DFT results

Formula & Symmetry & System & Theory & Remark & Result \\
\hline
ordered Hf$_{0.5}$Zr$_{0.5}$O$_{2}$ & Pc, no. 7 & Al$_{\mathrm{Hf}}$–Vac$_{\mathrm{O}}$ pair, polar orthorhombic phase, Hf and Zr in alternate (001) planes, charge 0, spin 1/2, on the O site with 2 Hf and 2 Zr at a mean 2.19 Å, about C1 symmetry, nucleus: O with 2 Hf at 2.14 to 2.21 Å and 2 Zr at 2.14 to 2.26 Å, 2.21 Å from the atom with the most spin & PBEsol on HSE06 geometries & - & isotropic ¹⁷O hyperfine coupling a -8.64 MHz; axial ¹⁷O hyperfine coupling b (A∥ = a + 2b) -3.08 MHz; quadrupole coupling eQVzz/h of ¹⁷O -1.34 MHz; net spin on the atom (in its Voronoi cell) 0.054 electrons \\
θ-Al$_{2}$O$_{3}$ & C2/m, no. 12 & Vac$_{\mathrm{Al}}$–Vac$_{\mathrm{O}}$ pair, charge -2, spin 1/2, on the Al site with 4 O at a mean 1.77 Å and the O site with 3 Al at a mean 1.83 Å, about Cs symmetry, nucleus: O with 4 Al at 1.81 to 2.02 Å, 1.99 Å from the atom with the most spin & DD-PBE0 on HSE06 geometries & - & isotropic ¹⁷O hyperfine coupling a -92.2 MHz; axial ¹⁷O hyperfine coupling b (A∥ = a + 2b) -8.10 MHz; quadrupole coupling eQVzz/h of ¹⁷O -1.31 MHz; net spin on the atom (in its Voronoi cell) 0.067 electrons \\
monoclinic HfO$_{2}$ & - & F$_{\mathrm{O}}$–F$_{\mathrm{i}}$ pair, charge +1, spin 1/2, on the O site with 3 Hf at a mean 2.08 Å, about C1 symmetry, nucleus: O with 1 F at 2.13 Å, 3 Hf at 2.16 to 2.22 Å and 1 O at 2.22 Å, with the most spin & PBEsol on HSE06 geometries & a lower, rearranged state exists & isotropic ¹⁷O hyperfine coupling a -43.1 MHz; axial ¹⁷O hyperfine coupling b (A∥ = a + 2b) -92.7 MHz; quadrupole coupling eQVzz/h of ¹⁷O -8.54 MHz; net spin on the atom (in its Voronoi cell) 0.582 electrons \\
α-quartz SiO2 & P3221 & C on O's site next to Mg on Si's site, charge 0, spin 1, about C1 symmetry, nucleus: O with 1 C at 1.35 Å, 1 Si at 1.69 Å and 1 Mg at 2.13 Å, 1.35 Å from the atom with the most spin & r²SCAN on HSE06 geometries & the ground state is unsure; in a test radical the isotropic part was over 25% off the all-electron value & isotropic ¹⁷O hyperfine coupling a -17.9 MHz; axial ¹⁷O hyperfine coupling b (A∥ = a + 2b) 8.32 MHz \\
bixbyite In$_{2}$O$_{3}$ & Ia$\bar{3}$, no. 206 & N$_{\mathrm{O}}$–H$_{\mathrm{i}}$ pair, charge +1, spin 1/2, about C1 symmetry, nucleus: O with 4 In at 2.15 to 2.23 Å, 2.82 Å from the atom with the most spin & DFT-HSE06 & this charge is never the stable one & isotropic ¹⁷O hyperfine coupling a -12.7 MHz; axial ¹⁷O hyperfine coupling b (A∥ = a + 2b) -7.59 MHz; quadrupole coupling eQVzz/h of ¹⁷O 1.04 MHz; field-gradient asymmetry η 0.34; net spin on the atom (in its Voronoi cell) 0.042 electrons; net s spin on the atom (in its PAW sphere) 0.002 electrons \\
rutile SnO2 & P42/mnm & Mg on Sn's site, charge -1, spin 1/2, about Cs symmetry, nucleus: O with 2 Sn at 2.14 to 2.17 Å and 1 Mg at 2.20 Å, with the most spin & r²SCAN on HSE06 geometries & in a test radical the isotropic part was over 25% off the all-electron value & isotropic ¹⁷O hyperfine coupling a -85.4 MHz; axial ¹⁷O hyperfine coupling b (A∥ = a + 2b) -108 MHz \\
monoclinic ZrO$_{2}$ & P2$_{1}$/c, no. 14 & Vac$_{\mathrm{O}}$–Vac$_{\mathrm{Zr}}$ pair, charge -1, spin 1/2, on the O site with 3 Zr at a mean 2.09 Å, about C1 symmetry, nucleus: O with 4 Zr at 2.16 to 2.29 Å, 2.76 Å from the atom with the most spin & DD-PBE0 on HSE06 geometries & this charge is never the stable one & isotropic ¹⁷O hyperfine coupling a -5.66 MHz; axial ¹⁷O hyperfine coupling b (A∥ = a + 2b) -3.68 MHz; quadrupole coupling eQVzz/h of ¹⁷O -0.81 MHz; net spin on the atom (in its Voronoi cell) 0.019 electrons \\
rutile (TiO$_{2}$) & - & point defect Fe$_{\mathrm{Ti}}$, charge +2, spin 2, about Cs symmetry, nucleus: O with 1 Fe at 1.90 Å and 2 Ti at 2.21 to 2.23 Å, 1.9 Å from the atom with the most spin & DFT-HSE06 & - & isotropic ¹⁷O hyperfine coupling a -15.0 MHz; axial ¹⁷O hyperfine coupling b (A∥ = a + 2b) -31.4 MHz; quadrupole coupling eQVzz/h of ¹⁷O -11.6 MHz; field-gradient asymmetry η 0.78; net spin on the atom (in its Voronoi cell) 0.819 electrons; net s spin on the atom (in its PAW sphere) 0.013 electrons \\
hexagonal La$_{2}$O$_{3}$ & P$\bar{3}$m1, no. 164 & point defect N$_{\mathrm{O}}$, charge 0, spin 1/2, on the O site with 6 La at a mean 2.73 Å, about D3d symmetry, nucleus: O with 4 La at 2.37 to 2.43 Å, 3.14 Å from the atom with the most spin, mean of 6 alike & r²SCAN on HSE06 geometries & in a test radical the isotropic part was over 25% off the all-electron value & isotropic ¹⁷O hyperfine coupling a -1.03 MHz; axial ¹⁷O hyperfine coupling b (A∥ = a + 2b) -1.36 MHz \\
β-Ga2O3 & C2/m & Cu on Ga's site, charge 0, spin 1, on the Ga site with 6 O at a mean 2.00 Å, about Cs symmetry, nucleus: O with 3 Ga at 1.87 to 2.08 Å and 1 Cu at 1.98 Å, 1.98 Å from the atom with the most spin & PBEsol on HSE06 geometries & - & isotropic ¹⁷O hyperfine coupling a -21.6 MHz; axial ¹⁷O hyperfine coupling b (A∥ = a + 2b) -13.5 MHz; net spin on the atom (in its Voronoi cell) 0.161 electrons \\
tetragonal SrTiO3 & I4/mcm & vacancy of Sr, charge -1, spin 1/2, about C1 symmetry, nucleus: O with 2 Ti at 1.89 to 2.06 Å and 2 Sr at 2.64 to 2.74 Å, 2.71 Å from the atom with the most spin, mean of 2 alike & PBEsol on HSE06 geometries & this charge is never the stable one; some of the distortion may be the host's own & isotropic ¹⁷O hyperfine coupling a -3.87 MHz; axial ¹⁷O hyperfine coupling b (A∥ = a + 2b) -9.32 MHz; quadrupole coupling eQVzz/h of ¹⁷O -1.05 MHz; net spin on the atom (in its Voronoi cell) 0.060 electrons \\
sinoite (Si$_{2}$N$_{2}$O) & - & point defect O$_{\mathrm{N}}$, charge 0, spin 1/2, about C1 symmetry, nucleus: O with 2 Si at 1.62 Å, 3.48 Å from the atom with the most spin & DFT-HSE06 & this charge is never the stable one & isotropic ¹⁷O hyperfine coupling a -7.25 MHz; axial ¹⁷O hyperfine coupling b (A∥ = a + 2b) -1.45 MHz; quadrupole coupling eQVzz/h of ¹⁷O -5.46 MHz; field-gradient asymmetry η 0.05; net spin on the atom (in its Voronoi cell) 0.036 electrons; net s spin on the atom (in its PAW sphere) 0.001 electrons \\
zircon-type HfSiO$_{4}$ & - & Vac$_{\mathrm{O}}$–Vac$_{\mathrm{O}}$ pair, charge -3, spin 1/2, about C1 symmetry, nucleus: O with 1 Si at 1.63 Å and 2 Hf at 2.11 to 2.19 Å, 2.19 Å from the atom with the most spin & DD-PBE0 on HSE06 geometries & - & isotropic ¹⁷O hyperfine coupling a -4.87 MHz; axial ¹⁷O hyperfine coupling b (A∥ = a + 2b) -1.99 MHz; quadrupole coupling eQVzz/h of ¹⁷O -3.81 MHz; net spin on the atom (in its Voronoi cell) 0.050 electrons \\
ZnO & - & N$_{\mathrm{O}}$–Vac$_{\mathrm{Zn}}$ pair, charge 0, spin 1/2, about C1 symmetry, nucleus: O with 4 Zn at 1.96 to 2.02 Å, 3.0 Å from the atom with the most spin & PBEsol on HSE06 geometries & this charge is never the stable one & isotropic ¹⁷O hyperfine coupling a -15.9 MHz; axial ¹⁷O hyperfine coupling b (A∥ = a + 2b) -3.62 MHz; quadrupole coupling eQVzz/h of ¹⁷O -0.38 MHz; net spin on the atom (in its Voronoi cell) 0.023 electrons \\
InGaZnO4 & P2/m & vacancy of Ga, Ga and Zn ordered in rows, charge 0, spin 1/2, about C1 symmetry, nucleus: O with 1 O at 1.32 Å and 1 In at 2.34 Å, part of the defect and with the most spin & PBEsol on HSE06 geometries & the state is in doubt & isotropic ¹⁷O hyperfine coupling a -28.2 MHz; axial ¹⁷O hyperfine coupling b (A∥ = a + 2b) -75.6 MHz; quadrupole coupling eQVzz/h of ¹⁷O 15.9 MHz; net spin on the atom (in its Voronoi cell) 0.454 electrons \\